Simulation summary

Dy6Zn23 (Fm-3m)
functional: r2SCAN
minimum Zn–Zn interatomic distance: 2.56 Å
shortest Dy–Zn distance: 3.04 Å

Mn3TiO8 (R-3m)
functional: r2SCAN+U+rVV10
V/N: 10.7 Å3/atom

ScCuIn (P-62m)
functional: r2SCAN
In quadrupolar coupling constant CQ (absolute value): 129 MHz
In NQR frequency ν_NQR (highest line): 19.7 MHz

GeIrTe4 (C2/m)
functional: r2SCAN+rVV10
formation enthalpy: -0.19 eV per atom